| formula | symmetry | theory | remark | result |
|---|---|---|---|---|
| Mg1 Rh2 Y6 | Immm | r2SCAN | - | bare intraband plasma frequency ħω_p 1.57 eV; minimum unscreened plasma energy over polarizations 1.18 eV; lowest-energy plasmon 11.58 eV; Q_LSP (−ε′/ε″) at 633 nm 0.13; αs (opaque sample) 42 %; visible light transmittance of a 10 nm film 26 % |
| Ag1 Mg2 Rh2 Zn5 | P4/mbm | r2SCAN | - | ratio of absorption cross-section to particle volume for a small sphere suspended in water at wavelengths of 400 to 700 nm 20 μm²/μm³; ratio of absorption cross-section to particle volume for a small sphere suspended in water at wavelengths of 700 to 1350 nm 3.9 μm²/μm³ |
| Y6Mg23Rh | Fm-3m | r2SCAN | - | compression modulus 43 GPa |
| Cs2 F5 Sb1 | Cmcm | r2SCAN | - | VB1–VB2 splitting 0.00 eV |
| Cu7 La1 Ni5 | Imm2 | r2SCAN | - | interband contribution to ε2 at 0.5 eV 97; interband contribution to ε2 at 0.75 eV 60; interband contribution to ε2 at 1 eV 40; interband contribution to ε2 at 1.25 eV 29; interband contribution to ε2 at 1.5 eV 24; interband contribution to ε2 at 2 eV 19 |
| Ca2 O4 V1 | P2_1/c | r2SCAN+U | - | main component Vzz of the EFG tensor at V -6.31 ×10²¹ V/m²; quadrupole asymmetry parameter for vanadium 0.99; size of the V NMR quadrupolar coupling CQ 7.94 MHz; highest V NQR frequency 1.52 MHz |
| La2Co2Ge2N | C2/m | r2SCAN | - | magnetic moment on the cobalt atom 1.09 μB; magnetic moment on the nitrogen atom 0.16 μB |
| VF3·2H2O | P21/c | r2SCAN+U+rVV10 | - | E_f -1.95 eV atom⁻¹ |
| Ce1 Ho2 K2 S6 | C2/m | r2SCAN+rVV10 shifted to the HSE06 gap | - | static index of refraction (electronic only) 2.19; optical dielectric constant 4.79; refractive index at 589 nm 2.35; optical birefringence (λ → ∞) 0.214; Δn(589 nm) 0.315; energy at which direct absorption first reaches 1 per micrometre 2.71 eV |
| As4 Ba3 Cu2 Zn2 | P-3m1 | r2SCAN+rVV10 | - | N_5d(EF) of Ba in states/(eV·Ba atom) 0.044; N_3d(EF) of Cu in states/(eV·Cu atom) 0.014; N_3d(EF) of Zn in states/(eV·Zn atom) 0.00; N_4s(EF) of As in states/(eV·As atom) 0.001; N_4p(EF) of As in states/(eV·As atom) 0.020 |
| Ag1 In5 Te8 | C2 | r2SCAN+rVV10 | - | effective hole mass along a direction tilted 7° from the normal to the b–c plane 0.35 m₀; mh* along b 0.72 m₀; hole eff. mass (7° from c) 0.97 m₀ |
| Ge1 P2 Ru3 Sc3 | P-62m | r2SCAN | - | bare intraband plasma frequency ħω_p 3.88 eV; minimum unscreened plasma energy over polarizations 1.35 eV; lowest-energy plasmon 20.73 eV; αs (opaque sample) 47 %; visible light transmittance of a 10 nm film 27 %; bandwidth of hyperbolic dispersion 1.10 eV |
| Ca1 Ga1 Sn1 | P3m1 | r2SCAN | - | ratio of absorption cross-section to particle volume for a small sphere suspended in water at wavelengths of 400 to 700 nm 14 μm²/μm³; ratio of absorption cross-section to particle volume for a small sphere suspended in water at wavelengths of 700 to 1350 nm 4.7 μm²/μm³ |
| LaAu2Ga3 | C2/m | r2SCAN | - | average QTAIM atomic volume of La 22.8 Å3; average QTAIM atomic volume of Au 25.2 Å3; average QTAIM atomic volume of Ga 17.1 Å3 |
| Au1 Br4 Tl2 | P4/mmm | r2SCAN+rVV10 | - | calculated Eg 0.53 eV |
| LaCo4Ga8 | I4/mmm | r2SCAN | - | worst-axis ρ0λ 15.7 ×10⁻¹⁶ Ω m²; transport spin polarization Pt 61 % |
| Co4 Ni7 Pt1 | P-1 | r2SCAN | - | magnitude of the spin contribution to the cobalt magnetic moment in the presence of SOC 2.03 μB; magnitude of the spin contribution to the nickel magnetic moment in the presence of SOC 0.78 μB; magnitude of the spin contribution to the platinum magnetic moment in the presence of SOC 0.34 μB; net spin magnetic moment including spin–orbit interaction 12.88 μB per formula unit |
| Br4 Cl2 K2 Os1 | C2/m | r2SCAN+rVV10 | - | electron effective mass for density of states calculations 9.6 m₀; conduction band effective density of states Nc at 300 K 7.4e+20 cm⁻³; energy difference from the first conduction band to the next with the same spin 0.00 eV; effective mass of a hole (m*h) 2.1 m₀; density-of-states mass md* for holes 3.4 m₀; valence-band effective DOS at 300 K 1.5e+20 cm⁻³ |
| Al8 Ga3 La3 | Immm | r2SCAN | metallic, and in good metals electrons carry most of the heat | bulk modulus divided by modulus of rigidity 1.48; compressional wave velocity 5.27 km/s; sound velocity vT (shear mode) 3.14 km/s; Debye-averaged speed of sound 3.47 km/s; Debye temperature (ΘD) 375 K; minimum lattice thermal conductivity κ_min 0.84 W m⁻¹ K⁻¹ |
| Ba1 Ge1 Zn1 | P6_3/mmc | r2SCAN | - | ε1 at 633 nm 1.2; imaginary permittivity ε″ at 633 nm 16 |
| C20H8O6 | I4_1md | r2SCAN + SOC | - | spin splitting ΔEVB 0.00 meV; CB spin splitting 1 meV |
| Bi1 Ca1 O3 | R-3 | r2SCAN | - | E_f -1.94 eV atom⁻¹ |
| Nb2 Se8 Ta1 W1 | Imm2 | r2SCAN+rVV10 | - | compression modulus 47 GPa |
| Hf4C2N | C2/m | r2SCAN | - | perceptual lightness L* 68; redness (a*) 2; yellowness (b*) 0.00; C* 2 |